## Cl segregated at the Σ5 (210)[001] symmetric tilt grain boundary in fcc Ir, Γ = 1/0.83 atoms/nm²
DFT (r2SCAN) results
remark: this method missed its lab check
segregation energy from a substitutional site in bulk Ir (negative if bound) (most stable site): -2.00 eV